Calculated properties

- Ga2Se5 [C2/m, no. 12]: r2SCAN+rVV10 net magnetic moment μ 0.00 μB per atom